Simulation summary

We ran r2SCAN-L on Li2LaYS4 (I-4m2) and found that its E_onset (α = 10 μm⁻¹) is 3.081 eV, its reflectance at 589 nm is 20.34 %, its refractive index at 589 nm is 2.643, its k at 589 nm is 0.000, its refractive index at 193 nm is 2.462 and its k at 193 nm is 1.510.